First-principles data

monoclinic ZrO2(-111) hydroxylated to 4.5 bridged OH groups/nm², Zr atom (bonded to 4 N, and to 2 O of the surface) of intact adsorbed Zr(NEtMe)4, coverage 0.75 per nm²
functional: PBEsol ΔSCF on r2SCAN+rVV10 geometries
remark: not checked against measurements; a bond of the surface opens; less sure for a transition metal in a compound
core-level Zr 3d5/2 binding-energy shift (relative to Zr bonded to 4 N in gaseous Zr(NEtMe)4): 0.53 eV

Ge (germanium), Ga-vacancy complex (V_Ge–Ga_Ge), at the measured lattice, charge 0, spin 1/2, about Cs symmetry, nucleus: Ge with 4 Ge at 2.45 to 2.47 Å, 4.15 Å from the atom with the most spin
functional: DD-PBE0 on HSE06 geometries
remark: sensitive to the k-mesh; rough, as it's sensitive to the k-mesh; the isotropic part lacks core polarization
isotropic ⁷³Ge hyperfine coupling a: -13.6 MHz
axial ⁷³Ge hyperfine coupling b (A∥ = a + 2b): -1.71 MHz

interstitial Zn near the interface of amorphous Al2O3 on amorphous InGaZn4O7, 4.0 Å into the amorphous Al2O3 from interface 1, bonded to 5 O at charge +2, Fermi level at the VBM of amorphous InGaZn4O7, against hcp Zn
functional: HISS
remark: one site in one model; not converged with the cell's size; a hybrid's energy for a metal is a doubtful reference; not checked against measurements
formation energy (charge +2): -6.34 eV

heterobilayer of PtSSe atop SnS2 obtained from AbC CbA stacking by shifting the upper layer 5/12 of the cell's long diagonal, Se-Pt-S from the bottom, sites lettered from the bottom, anions in capitals, strained to a common lattice, AbC AcB is at 1/3
functional: r2SCAN+rVV10
remark: not checked against measurements
energy relative to AbC AcB stacking: 10.10 meV per unit cell
interlayer spacing between the facing atomic planes: 3.180 Å
electrostatic potential step (vacuum above minus below): -729.3 mV

5-atom Ti cluster on the bare GaN(10-10) surface, lowest form found, unreacted with the surface
functional: DFT-PBEsol
remark: the same calculation in r2SCAN+rVV10 missed its lab check; the intact adatom is only metastable; rests on an intact structure that is metastable against reacting with the surface
binding energy per atom against isolated adatoms (positive if bound): 0.08 eV
energy to detach one atom as an isolated adatom: -0.19 eV

Ni3Si (trinickel silicide) (Pm-3m, cubic), vacancy-mediated migration of Ca, on Ni's site, paired with a vacancy of Ni
functional: optB86b-vdW on r2SCAN geometries
remark: not checked against measurements; activation energies built on it missed their lab check
migration barrier (in all three dimensions): 1.83 eV
top of the highest hop in which the guest moves (above the lowest guest-vacancy pair): 1.83 eV

gas-phase protolysis Ti(CH3)2Cp2 + HCOOH → Ti(HCOO)(CH3)2Cp + CpH
functional: transition-state theory with Eckart tunneling on PW6B95-D3(BJ)//ωB97X-D3(BJ)
remark: the same calculation in ωB97M-V missed its lab check on rates; part of the path wasn't followed, so the barrier may be higher
log10 of the rate constant in cm³ molecule⁻¹ s⁻¹ (100 °C, high-pressure limit): -28.9
log10 of the rate constant in cm³ molecule⁻¹ s⁻¹ (200 °C, high-pressure limit): -26.0
log10 of the rate constant in cm³ molecule⁻¹ s⁻¹ (300 °C, high-pressure limit): -24.0
log10 of the rate constant in cm³ molecule⁻¹ s⁻¹ (400 °C, high-pressure limit): -22.5

interstitial O in amorphous In-Ga-Zn-O with an In:Ga:Zn atomic ratio of 1:3:6, charge -1, with O bonded to Zn at 1.91 Å, Zn at 1.95 Å, Zn at 1.95 Å
functional: DFT-r2SCAN
remark: a learned potential made the glass
Bader charge of that O: -1.05 e

zinc-blende GeSi (F-43m), Rh on Ge's site, ordered model, neutral, 1 unpaired electron
functional: DFT-r2SCAN
remark: rough, as its electronic state depends on the k-points
distance from Rh to Si (the 3 nearest Si): 2.30 Å
stretching force constant between Rh and Si (the 3 nearest Si): 8.9 eV/Å²
distance from Rh to Si (the 4th nearest Si): 2.33 Å
stretching force constant between Rh and Si (the 4th nearest Si): 8.4 eV/Å²

m-Hf0.5Zr0.5O2 (110) slab in vacuum (P21/c, 8 cation layers), Hf and Zr in alternate planes, with 3 HCl taken up on each face per 38 Å² cell
functional: r2SCAN+rVV10
remark: not checked against measurements
surface stress along the cell's 5.27 Å edge (positive if tensile): -1.47 N/m
surface stress perpendicular to the cell's 5.27 Å edge (positive if tensile): -2.17 N/m
magnitude of the shear surface stress along the cell's 5.27 Å edge: 0.79 N/m

amorphous SiO2 slab bearing 4.1 OH per square nanometer of surface, band of the bend of CH bonded to two C and Ru (the 4th highest in wavenumber of 4 such; 6 modes per cell) at the reacting site before the step O-H* + O-Ru(C5H5)* → (O)2Ru* + CpH (earlier: RuCp2 binds at O-H and loses Cp as CpH), 1.5 nm² cell
functional: rev-vdW-DF2
remark: such values missed their lab check in r2SCAN+rVV10; one small patch, and a learned potential made the glass
harmonic wavenumber (intensity-weighted mean): 823 cm-1

bare Mo(110), gain peak (mostly the twist of CH2 bonded to two Mo and N) in the infrared difference spectrum (after less before, reacting groups only, field normal to the surface, 20 cm-1 line width) of the step NMe2* → MeN=CH2* + H* (earlier: NMe2 is adsorbed alone), 1.1 nm² cell
functional: r2SCAN+rVV10
remark: not checked against measurements; the product may have lower forms
infrared intensity gained (per cell, as that of one line of the same height): 3.1 km/mol